{"formula": "AsCuMn", "sg": "P4/nmm", "case": "(1 0 0) surface, 8.9 Å thick", "xc": "DFT (PBE)", "remark": "not the ground state", "density of states within about 0.2 eV of the Fermi energy [states/eV per atom]": 0.622, "spin polarization P close to the Fermi level [%]": -10.26, "highest spin moment of any atom [μB]": 3.232}
{"formula": "FeB-type titanium monosilicide", "case": "(0 1 0) surface, 7.3 Å thick", "xc": "DFT (PBE)", "density of states within about 0.2 eV of the Fermi energy [states/eV per atom]": 0.691}